Within r²SCAN, an Ir$_3$W electrode on a-SiO$_2$ (remark: a learned potential made the glass) is found to have an effective work function of 4.720 eV, a work function of the parted electrode of 4.957 eV and a unrelaxed work of separation of 0.741 J/m².

Ga-site Mg at the interface of TiN(111) with GaN(10$\bar{1}$0) (3.03×10¹⁴ cm⁻²) was studied in r²SCAN (remark: a lone dopant may differ; an idealized interface; this method failed its lab check on Si and Ge), where its energy relative to the main interface site (in place of Ga, in the interior of GaN) equals 1.74 eV, its energy relative to the main interface site (in place of Ga, in the sixth atomic layer of GaN) equals 1.56 eV, its energy relative to the main interface site (in place of Ga, in the third atomic layer of GaN) equals 0.98 eV, its energy relative to the main interface site (in place of Ga, in the second atomic layer of GaN) equals 0.49 eV, its energy relative to the main interface site (in place of Ga, in the first atomic layer of GaN) equals 0.00 eV and its energy relative to the main interface site (in place of Ti, in the second atomic layer of TiN) equals -0.05 eV.

Mo in Pt at 700 K was studied in r²SCAN, where its free energy of segregation to grain boundaries equals 0.051 eV, its segregation energy at the deepest site equals -0.272 eV and its volume added per dissolved atom equals -0.402 Å³.

BeSe(110)/CaPtO$_3$(110) was studied in r2SCAN+rVV10, where its work of separation equals 2.16 J/m², its shortest distance across equals 1.53 Å and its interface dipole equals -0.01 eV.

Within HSE06, Er$_3$Si$_5$(0001)/Si(111) junction with Pt replacing Er at the interface (1.3×10¹⁴ cm⁻²) (remark: another sort of site lies lower; a coarse k-mesh; an idealized interface; the same calculation in r2SCAN failed its lab check) is found to have a shift of the electron barrier (doped less clean) of 0.18 eV.

a crystalline Ti$_3$MoN$_4$ electrode on a-Al$_2$O$_3$, with 2 O/nm² at the interface was studied in r²SCAN (remark: a learned potential made the glass; this method failed its lab check), where its effective work function equals 4.619 eV.

C2/m NbSb2(10-1) on Fm-3m ZrO2(111) was studied in r2SCAN+rVV10 (remark: this method failed a lab check: work of separation), where its work of separation equals 0.34 J/m².

P6422 TaSi2(10-11) on Cmcm TiSi2(021) was studied in r2SCAN+rVV10, where its work of separation equals 2.76 J/m², its shortest distance across equals 2.21 Å and its contact potential equals -0.33 eV.

LaCd(111)/Li$_2$CN$_2$(101) was studied in r2SCAN+rVV10 (remark: this method failed a lab check: work of separation), where its work of separation equals 0.73 J/m².

Within r2SCAN+rVV10, monoclinic MoO$_2$(10$\bar{1}$)/NbTe$_2$(20$\bar{1}$) is found to have a work of separation of 0.29 J/m², a shortest distance across of 3.08 Å and a contact potential of 1.10 eV.

the Ti$_2$AlC/GaSb(110) contact was studied in r2SCAN with HSE06 band edges (remark: this method failed a lab check: a barrier's change between two contacts on one III–V crystal; this method failed a lab check: a barrier's change between two nitrides or other such compounds on Si or Ge), where its electron barrier equals 0.27 eV and its hole barrier equals 0.27 eV.

Within HSE06 + spin-orbit coupling, CdSe0.625Te0.375/CdSe0.75Te0.25 on CdSe0.75Te0.25(001) is found to have an electron barrier from the first layer into the second of -0.078 eV, a hole barrier from the first layer into the second of 0.137 eV, a calculated first layer's gap of 1.126 eV and a calculated second layer's gap of 1.186 eV.

Within r2SCAN+rVV10 with HSE06 band edges, the Co$_3$O$_4$(110)/AlGaAs$_2$(112) [zincblende (110)] interface is found to have a valence offset (film less substrate) of -1.61 eV and a conduction offset (film less substrate) of -0.16 eV.

WC(10$\bar{1}$0)/HoNiSb(100) was studied in r2SCAN+rVV10 with HSE06 band edges (remark: this method failed a lab check: a barrier's change between two metals on one substrate; 4f levels left out), where its electron barrier equals 0.39 eV and its hole barrier equals 0.02 eV.

Within r2SCAN+rVV10, YRh$_2$(110)/Si$_2$N$_2$O(110) is found to have a shortest distance across of 2.16 Å and an interface dipole of -0.60 eV.

Within r²SCAN, WSi2 on Si(110), with segregated Ca is found to have an interface energy of 1.46 J/m².